First-principles data

formula & space group & system & method & result \\
\hline
LaAuZn$_{2}$Ga & Imm2 & - & r²SCAN & N(E) within ~0.2 eV of E$_{F}$ 0.545 states/eV per atom; isotropically averaged Drude plasma energy 5.081 eV; product of resistivity and electron mean free path, averaged over directions 12.75 10⁻¹⁶ Ω m² \\
BaCrF$_{6}$ & R$\bar{3}$m & - & GGA-PBEsol & N(E) within ~0.2 eV of E$_{F}$ 0.911 states/eV per atom; spin polarisation near the Fermi level 100 %; largest single-site spin moment (m$_{max}$) 1.694 Bohr magnetons \\
LiSnAs & P6$_{3}$mc & - & PBEsol+D3(BJ) & N(E) within ~0.2 eV of E$_{F}$ 0.292 states/eV per atom \\
Rh2Ni3 & Immm & -1% biaxial strain in the (100) plane & LDA & N(E) within ~0.2 eV of E$_{F}$ 2.040 states/eV per atom; largest single-site spin moment (m$_{max}$) 0.000 Bohr magnetons \\
Au$_{2}$TiAl & P4/mmm & - & optB88-vdW & N(E) within ~0.2 eV of E$_{F}$ 0.583 states/eV per atom; spin polarisation near the Fermi level 7.11 %; largest single-site spin moment (m$_{max}$) 0.847 Bohr magnetons \\
BiSbAs$_{2}$ & R3m & -1% axial strain in the [1$\bar{1}$00] direction & LDA & N(E) within ~0.2 eV of E$_{F}$ 0.220 states/eV per atom; strain energy per atom 0.650 meV/atom; applied uniaxial stress (σ > 0 for tension) -0.769 GPa \\
Y2Si3 & Imm2 & - & HSE & N(E) within ~0.2 eV of E$_{F}$ 0.259 states/eV per atom; G$_{Hill}$ 45.32 GPa; Hill-averaged Young's modulus 115.0 GPa; ν$_{H}$ 0.269; polycrystalline P-wave velocity 5.919 km s⁻¹; speed of sound (shear waves, polycrystal) 3.328 km s⁻¹ \\
Rh$_{3}$AgGa$_{2}$ & P2/m & - & optB88-vdW & N(E) within ~0.2 eV of E$_{F}$ 0.579 states/eV per atom \\